Computed values

WMoSe4, sheet / PET-MAD-S 1.6 (machine-learned potential) / formation energy: -0.59 eV/atom